Calculated properties

GeTcO4 (space group I41md); r²SCAN; largest atomic moment: 1.60 μB; magnetisation: 0.00 T; lead of parallel spins over the best other order: -135 meV per magnetic atom